Compound & System & Theory & Remark & Shortest axis of the pseudocubic unit cell [Å] & Middle pseudocubic lattice parameter [Å] & Longest pseudocubic lattice constant [Å] \\
\hline
monoclinic (P21/c) Hf0.5Zr0.5O2 with Nd on 18.8% of the cation sites and compensating vacancies on 4.69% of the O sites & stress-free, one quasi-random Hf13Zr13Nd6O61 cell & HSE06 & not checked against measurements; a more distorted form of the stress-free monoclinic phase is lower & 5.242 & 5.243 & 5.378 \\
Bi-doped antipolar orthorhombic Pbca HfO2 with 12.5% Bi on the cation sites and 3.12% charge-compensating O vacancies on the O sites & σ = 0, single SQS configuration, Hf28Bi4O62 & r2SCAN & not checked against measurements & 5.087 & 5.133 & 5.266 \\
tetragonal P42/nmc phase of Hf0.5Zr0.5O2 with Y (3.12% of cation sites) and Gd (3.12% of cation sites), charge-balanced by vacancies on 1.56% of the O sublattice & σ = 0, single SQS configuration, Hf15Zr15YGdO63 & r2SCAN & not checked against measurements & 5.095 & 5.104 & 5.195 \\
polar Pca2₁ phase of Hf0.5Zr0.5O2 with 6.25 cat.% Al and compensating vacancies on 1.56% of O sites & epitaxially strained to the (001) plane of the polar phase at -2% biaxial strain, in its own lowest-energy orientation, single Hf15Zr15Al2O63 SQS & r²SCAN+rVV10 & not checked against measurements & 4.919 & 5.135 & 5.258 \\
polar Pca2₁ phase of ZrO2 with 6.25 cat.% Y and compensating vacancies on 1.56% of O sites & epitaxially strained to the (111) plane of the polar phase at -2% biaxial strain, in its own lowest-energy orientation, single Zr30Y2O63 SQS & r2SCAN & not checked against measurements & 5.065 & 5.097 & 5.246 \\
antipolar orthorhombic (Pbca) HfO2 co-doped with 12.5 cat.% Y and 12.5 cat.% Ta & σ = 0, single SQS configuration, Hf24Y4Ta4O64 & LDA & not checked against measurements & 4.970 & 5.024 & 5.187 \\
Ca-doped antipolar orthorhombic Pbca HfO2 with 9.38% Ca on the cation sites and 4.69% charge-compensating O vacancies on the O sites & σ = 0, single SQS configuration, Hf29Ca3O61 & r2SCAN & not checked against measurements & 5.062 & 5.126 & 5.201 \\
P42/nmc-phase Hf0.5Zr0.5O2 (tetragonal) & epitaxially strained to the (001) plane of the polar phase at 0% biaxial strain, in its own lowest-energy orientation, single Hf16Zr16O64 SQS & r2SCAN & not checked against measurements & 5.051 & 5.075 & 5.267 \\
Pbcn-Hf0.5Zr0.5O2 containing 12.5 at.% La (cation basis) and 6.25 at.% F (anion basis) & σ = 0, single SQS configuration, Hf14Zr14La4O60F4 & r²SCAN+rVV10 & not checked against measurements & 5.094 & 5.229 & 5.522 \\
12.5 cat.% La-doped monoclinic (P21/c) ZrO2 with charge-compensating vacancies on 3.12% of the oxygen sites and the dopants filling consecutive cation planes perpendicular to the c axis of the polar phase & no external stress, supercell composition Zr28La4O62 & LDA & not checked against measurements & 5.134 & 5.221 & 5.285 \\
oxygen-deficient antipolar Pbca Hf0.5Zr0.5O2 with cation fractions of 6.25% Gd and 6.25% Sc compensated by vacancies at 3.12% of the oxygen positions & σ = 0, single SQS configuration, Hf14Zr14Gd2Sc2O62 & PBEsol & not checked against measurements & 5.051 & 5.092 & 5.221 \\
yttrium-doped Hf0.5Zr0.5O2, monoclinic P21/c polymorph, 6.25% cation-site substitution, 1.56% of O sites vacant as compensation & epitaxially strained to the (001) plane of the polar phase at -2% biaxial strain, in its own lowest-energy orientation, single Hf15Zr15Y2O63 SQS & r2SCAN & not checked against measurements & 4.965 & 5.172 & 5.411 \\
m-HfO2 (P21/c) & 0% biaxial strain relative to the polar phase's (111) plane, lowest-energy orientation for this phase & r2SCAN & not checked against measurements; the monoclinic phase is strongly distorted & 5.060 & 5.172 & 5.409 \\
antipolar Pbca phase of Hf0.5Zr0.5O2 with 6.25% Ti substitution on the cation sublattice & epitaxially strained to the (001) plane of the polar phase at -1% biaxial strain, in its own lowest-energy orientation, single Hf15Zr15Ti2O64 SQS & PBEsol & not checked against measurements & 4.964 & 5.064 & 5.181 \\
Pbca ZrO2 doped with 3.12% Sn on the cation sublattice plus 3.12% uncompensated vacancies on the O sublattice & σ = 0, single SQS configuration, Zr31SnO62 & r²SCAN+rVV10 & not checked against measurements & 5.014 & 5.101 & 5.266 \\
monoclinic (P21/c) ZrO2 with Ti on 6.25% of the cation sites & clamped to the polar phase's (001) plane at -1% biaxial strain, in its own lowest orientation, one quasi-random Zr30Ti2O64 cell & r2SCAN & not checked against measurements & 5.002 & 5.235 & 5.327 \\